Simulation summary

NiSi (space group Pnma), Ni self-interstitial by r2SCAN + defect scattering theory (remark: not checked against measurements) -> average residual resistivity per at.% over crystal directions, dilute limit 3.79 μΩ cm per at.%, specific residual resistivity along the a axis (dilute limit) 3.84 μΩ cm per at.%, Δρ0,b/c in the dilute limit 3.64 μΩ cm per at.%, out-of-plane (c-axis) residual resistivity per at.%, dilute limit 3.90 μΩ cm per at.%
amorphous HfO₂ surface bearing 6.7 OH groups per nm², MoO2Cl2 adsorbed on a full inhibitor layer of (dimethylamino)trimethylsilane (bound by SiMe3(NMe2) + H* → SiC3H9* + C2H7N; 2.5 per nm²), 1.19 nm² cell by optB88-vdW//r2SCAN+rVV10 (remark: not checked against measurements; one patch of a glass that a learned potential made) -> molecular ΔE_ads (negative for binding) -1.09 eV
surface reaction Al(CH₃CH(CH₂)CH₃)(C5H5)* → Al(CH₃CH(CH₂)CH₃)* + C5H5* on CoAl(110) (Al/Co termination) by harmonic transition-state theory on rev-vdW-DF2 (remark: this method missed its lab check on barriers; the program warned about an electronic state) -> log10 of the forward rate constant in s⁻¹ at 200 °C 8.8, log10 of the forward rate constant in s⁻¹ at 300 °C 9.6, log10 of the forward rate constant in s⁻¹ at 400 °C 10.2
elementary step SiFI₃* + * → SiFI₂* + I* on NbSi₂(101̄2) with Si termination by harmonic transition-state theory on rev-vdW-DF2 (remark: this method missed its lab check on barriers) -> log10 of the forward rate constant in s⁻¹ at 200 °C 11.2, log10 of the forward rate constant in s⁻¹ at 300 °C 11.5, log10 of the forward rate constant in s⁻¹ at 400 °C 11.7, log10 of the reverse rate constant in s⁻¹ at 300 °C, per site at unit coverages -3.1, log10 of the probability of reaction per surface impingement from the gas at 300 °C -0.1
MoO₂I₂* + B* → MoO₂I* + BI* on Mo(110) by rev-vdW-DF2 -> length of the breaking Mo-I bond in the transition state 3.46 Å, I···B distance in the TS geometry (bond making) 2.41 Å, ν_imag of the transition state (magnitude, slab frozen) 46 cm-1, net Bader charge of the adsorbate at the transition state -2.82 e, ZPE(TS) − ZPE(reactant state) -0.03 eV
NH3 adsorbed on AlN(0001), with NH2 on three in four of the top Al atoms and NH3 on the rest, coverage 1.00 per nm², intact by rev-vdW-DF2//r2SCAN+rVV10 (remark: not checked against measurements; the slab has an unscreened polarization field) -> ΔE_ads (negative means binding) -0.24 eV
gas-phase reaction SeMe(NCO) → SeMe + NCO by a collision-limit estimate on ωB97M(2)//PBE0-D3(BJ) (remark: not checked against measurements) -> upper bound on log10(k∞/s⁻¹) at 200 °C -11.2, upper bound on log10(k∞/s⁻¹) at 300 °C -6.1, upper bound on log10(k∞/s⁻¹) at 400 °C -2.6
rocksalt MgO, (001) film at -1% biaxial strain, space group I4/mmm, pseudocubic axes a ≤ b by DFT (LDA) (remark: the same calculation in PBEsol on the r2SCAN+rVV10 structure missed its lab check) -> optical relative permittivity parallel to a 3.08, optical dielectric constant along the b axis 3.08, high-frequency relative permittivity parallel to the c axis 3.12
Si at the coincidence interface of Rh(111) with Ta-terminated WC-type TaN(0001), most stable site, one solute atom per 1.00 nm², matched at 16:13 surface cells, rotated by 13.9°, TaN strained by 1.5% and 1.5% by DFT-r2SCAN (remark: an idealized interface, with no sites tried inside the TaN) -> distance from the Si solute to the nearest Rh atom 2.55 Å, atoms-in-molecules (AIM) charge of the Si solute atom 0.62 e, volume of the Voronoi polyhedron around the Si solute 13.4 Å³
CH₃O* dissociation into CH₃* and O* on the Si-terminated C49-TiSi₂(021) surface (a < c < b) by rev-vdW-DF2 (remark: this method missed its lab check) -> Ea from the adsorbed reactant 1.50 eV
Cl-covered Si(100)-p(2×1) with all dimers doubly occupied (one Cl per dimer Si), C atom (in C7H6O; bonded to H and 2 C; one of 5 alike) of reacted benzaldehyde (inserted into a surface Si-Si bond), coverage 0.85 per nm² by HSE06 ΔSCF on r2SCAN+rVV10 geometries (remark: its lab check passed, but had no case like this; other products may be lower) -> C 1s BE (vs. E_vac of the adsorbate-free surface, one-point calibration to experiment) 289.47 eV
antiparallel bilayer of CdI2-type ZnCl2 on H-MoTe2 sliding from AbA BaC to AbA CbA stacking, sites lettered from the bottom, anions in capitals, strained to a common lattice by r2SCAN+rVV10 (remark: not checked against measurements; the shear stress is rough) -> maximum interlayer shear stress τ_max (from AbA BaC stacking) 296 MPa